{"compound": "BiOI (001) (P4/nmm) on top of ThOTe (001) (P4/nmm)", "method": "r²SCAN+rVV10", "ideal work of separation (W_sep) [J m⁻²]": 0.336, "shortest interatomic distance across the interface [angstrom]": 4.06, "interfacial dipole energy [eV]": -0.147}
{"compound": "I4/mmm La2BiO2(101) on F-43m GaP(110), fit 2", "method": "r²SCAN+rVV10", "remark": "this method failed a lab check: work of separation", "ideal work of separation (W_sep) [J m⁻²]": 1.05}